First-principles data

Q: What does r2SCAN on r2SCAN+rVV10 geometries give for a surface Al atom (bonded to 5 O, and to O of the adsorbate; 0.9 Å below the adsorbate-free surface's top heavy atom) beside the adsorbed product of the step OH* + MeSO3H → O3SMe* + H2O on hydroxyl-terminated α-Al2O3(0001) at a bridging OH coverage of 15.3 nm⁻² (coverage 0.73 × 10¹⁴ cm⁻²) (remark: the product may have lower forms)?
A: The ground-state Bader charge of Al is 2.51 e and the Bader charge of Al with the core hole (hole charge included) is 2.99 e.